Computed values

transition state for inward diffusion of N at TiSi(210) with mixed Si/Ti termination, axes b < c < a, 1.0 N atoms/nm², between its most stable site up to 2.15 Å deep and that 2.15 to 4.3 Å deep; rev-vdW-DF2; maximum host-atom displacement 0.43 angstrom; elastic strain energy stored in the host lattice 1.02 eV
S/ScSi(010) (Sc-terminated surface), axes c < a < b, 1.7 S atoms/nm², most stable site; rev-vdW-DF2; maximum host-atom displacement 0.46 angstrom; elastic strain energy stored in the host lattice 0.60 eV